DFT results

Task: estimate the revPBE+D3(BJ) result for Cd4TeSe3 in P-43m.
Answer: bulk modulus B 49 GPa